compound & system & theory & remark & vacuum-level shift on going from the negatively to the positively polarised face [eV] \\
\hline
a free-standing (101) film of 8 cation layers cut from polar orthorhombic (Pca21) ZrO2 & polar axis c, with 3 H2O taken up on each face and 1 × (H⁺ taken off on the positive face and H⁺ added on the negative face) per 37 Å² cell & LDA on r2SCAN+rVV10 geometries & not checked against measurements; sensitive to the arrangement of H & -0.30 \\
slab model of the orthorhombic Pca21 Hf0.5Zr0.5O2 (101) surface (free-standing, 5 cation layers) & polar axis c, Hf and Zr in alternate planes, bare & LDA on r2SCAN+rVV10 geometries & not checked against measurements; it may have no barrier to the lower form; only metastable & -0.95 \\
slab model of the orthorhombic Pca21 HfO2 (101) surface (free-standing, 8 cation layers) & polar axis c, with 1 HCl taken up on each face per 36 Å² cell & PBEsol on r2SCAN+rVV10 geometries & not checked against measurements; it may have no barrier to the lower form; sensitive to the arrangement of H; only metastable & -2.08 \\
10-cation-layer free-standing (0001) slab of hexagonal wurtzite AlN (P63mc) & 2×2 cell, with 3 × (OH⁻ added on the positive face and H⁺ added on the negative face) per 33 Å² cell & PBEsol on r2SCAN+rVV10 geometries & not checked against measurements; sensitive to the arrangement of H & 2.64 \\